Simulation summary

Ti4GaB6 [Cmmm] was studied in PBEsol, where its formation energy equals -0.96 eV/atom.